Simulation summary

Q: What does HSE06-D3(BJ)//r²SCAN+rVV10 with a CCSD(T) cluster correction give for the reaction GeH3CH3(g) → GeH2CH3* + H* (dissociative adsorption) at the two atoms of one dimer (bare Si and bare Si) on Si(001)-(2×1):Cl surface, apart from the reacting sites (in-plane supercell area 2.36 nm²) (remark: r2SCAN+rVV10 missed its lab check on barriers)?
A: The activation energy with respect to the adsorbed reactant is 0.38 eV, the ΔE‡ measured from the infinitely separated reactants is -0.42 eV and the energy barrier of the reverse step is 2.27 eV.

Task: estimate the HSE06-D3(BJ)//r²SCAN+rVV10 result for the reaction O-H* + O-ZnMe* → (O)2Zn* + CH4 (later ligand exchange; following O-H* + ZnMe2 → O-ZnMe* + CH4; the grafted Zn is bonded to one O of the surface) on non-crystalline SiO2 with 4.1 surface OH per nm² (in-plane supercell area 1.45 nm²) (remark: r2SCAN+rVV10 missed its lab check on barriers; may be largely strain; one patch of a glass that a learned potential made).
Answer: E_act 1.27 eV and reverse barrier from the adsorbed products 1.29 eV

Task: estimate the rev-vdW-DF2//r²SCAN+rVV10 result for the reaction O-[C5H13O2Si]* + Hf(NEtMe)4 → O-Hf(NEtMe)3* + [C5H13O2Si]NEtMe* (Hf(NEtMe)4 = tetrakis(ethylmethylamido)hafnium) at a full inhibitor layer of trimethoxy(propyl)silane (bound by Si(nPr)(OMe)3 + H* → SiC5H13O2* + CH4O; 2.5 per nm²), less one molecule per cell, on non-crystalline HfO2 with 6.7 surface OH groups per square nanometer (in-plane cell area 1.19 nm²) (remark: not checked against measurements; an unconfirmed saddle; crowded by its periodic images; one patch of a glass that a learned potential made).
Answer: energy barrier with respect to the adsorbed state 1.93 eV

Task: estimate the rev-vdW-DF2//r²SCAN+rVV10 result for the reaction CHO2* + H2 → HCOOH + H* at a full inhibitor layer of HCOOH (bound by HCOOH + NH2* → CHO2* + NH3; 4.3 per nm²) on amorphous Si3N4, surface groups: 4.3 NH2/nm² + 4.3 NH/nm² (in-plane cell area 1.16 nm²) (remark: r2SCAN+rVV10 missed its lab check on layers' densities and losses; its edge-sharing tetrahedra may be unusually reactive; one patch of a glass that a learned potential made; the slab has a lower form).
Answer: energy barrier with respect to the adsorbed state 1.94 eV, transition-state level, with the zero of energy at the separated reactants 1.84 eV, reaction energy from the separated reactants to the adsorbed products 0.83 eV, reaction energy to the fully separated products, referenced to the separated reactants 0.92 eV and product desorption energy 0.09 eV